DFT-PBEsol predicts that the Hg_Al defect (site 1 of 4) in Al4ZrNa (Pm, No. 6) (1/16 substitution) has a DOS near E_F (about ±0.4 eV) of 0.478 states/eV per atom.
optB86b-vdW gives α-chromium metal (remark: doubtful) a DOS near E_F (about ±0.4 eV) of 0.757 states/eV per atom.
DFT-r2SCAN predicts that the Se_C defect in TaTiCN (R3m, No. 160) (1/7 substitution) has a DOS near E_F (about ±0.4 eV) of 0.377 states/eV per atom.
rev-vdW-DF2 gives orthorhombic palladium disulfide a DOS near E_F (about ±0.4 eV) of 0.180 states/eV per atom.
PBE+D3(BJ) predicts that Cd2Be (C2/c, No. 15) has a DOS near E_F (about ±0.4 eV) of 0.264 states/eV per atom.
DFT-PBE predicts that B substituting for C in Nb2GaC MAX phase (P63/mmc) (1 in 8) has a DOS near E_F (about ±0.4 eV) of 0.407 states/eV per atom.
DFT-PBEsol gives the neutral V_Sr defect in NbRuSr2O6 (I4/m, No. 87) (30-atom host supercell) a DOS near E_F (about ±0.4 eV) of 0.311 states/eV per atom, a spin polarisation near the Fermi level of -46.12 %, a total spin moment per cell of 4.947 μ_B and a largest local spin magnetic moment μ_spin of 1.180 μ_B.
DFT-PBEsol gives Ti2HfCN2 (Cm) (under -1.5% of biaxial strain in the (11-20) plane) a DOS near E_F (about ±0.4 eV) of 0.327 states/eV per atom.
DFT-PBEsol gives NbWC2 (P-6m2) a DOS near E_F (about ±0.4 eV) of 0.338 states/eV per atom.
DFT-r2SCAN gives copper gallium telluride (R3m, No. 160) a DOS near E_F (about ±0.4 eV) of 0.177 states/eV per atom.
LAK predicts that Pt substituting for Ag in HfAgGa2 (P4/mmm) (25% Pt) has a DOS near E_F (about ±0.4 eV) of 0.367 states/eV per atom.
PBE+D3(BJ) gives Sb substituting for S (site 4 of 6) in PdTiMoS6 (Cm) (1 in 18) a DOS near E_F (about ±0.4 eV) of 0.310 states/eV per atom.
DFT-PBEsol gives WCr (Pm-3m, No. 221) (remark: doubtful) a DOS near E_F (about ±0.4 eV) of 0.562 states/eV per atom, a direction-averaged ω_p of 5.324 eV, an orientation-averaged ρλ product of 8.849 10⁻¹⁶ Ω m² and a mixing energy relative to Cr and W in the Im-3m structure of 30.47 meV atom⁻¹.
DFT-PBEsol predicts that the Br_Se defect (4-fold site) in monoclinic trinickel tetraselenide (1/16 substitution) has a DOS near E_F (about ±0.4 eV) of 0.621 states/eV per atom.
DFT-PBE gives the As_P defect (next to 4 Si) in CuSi2P3 (P3m1, No. 156) (1/12 substitution) a DOS near E_F (about ±0.4 eV) of 0.369 states/eV per atom.
PW91 gives Mo3Al (Immm) a DOS near E_F (about ±0.4 eV) of 0.725 states/eV per atom.
rev-vdW-DF2 predicts that the neutral V_N defect (next to 3 Nb and 3 Ti) in MoNbTi2N4 (P-3m1, No. 164) (32-atom host supercell) has a DOS near E_F (about ±0.4 eV) of 0.593 states/eV per atom.
DFT-PBEsol predicts that the O_C defect in MoTiC (P3m1, No. 156) (25% O substitution) has a DOS near E_F (about ±0.4 eV) of 0.501 states/eV per atom.
DFT-PBEsol gives NbTiN2 (I41/amd, No. 141) a DOS near E_F (about ±0.4 eV) of 0.456 states/eV per atom.
DFT-PBEsol predicts that the Cu_Pt defect in NiPtFe (P3m1, No. 156) (25% Cu substitution) has a DOS near E_F (about ±0.4 eV) of 0.967 states/eV per atom, a spin polarisation near the Fermi level of -47.30 %, a total spin moment per cell of 13.93 μ_B and a largest local spin magnetic moment μ_spin of 2.711 μ_B.
RPBE gives MoNbS2Se2 (P3m1, No. 156) (remark: doubtful) a DOS near E_F (about ±0.4 eV) of 0.381 states/eV per atom.
DFT-r2SCAN predicts that MoTiLa2N4 (P-6m2, No. 187) has a DOS near E_F (about ±0.4 eV) of 0.250 states/eV per atom.
DFT-r2SCAN predicts that the neutral Pb_Si defect in a sheet of Pb3SiC2 (24-atom host supercell) has a DOS near E_F (about ±0.4 eV) of 0.273 states/eV per atom.
DFT-PBEsol gives Cd substituting for Al (site 3 of 4) in W3Al5 (Pmmm) (20% Cd) a DOS near E_F (about ±0.4 eV) of 0.613 states/eV per atom.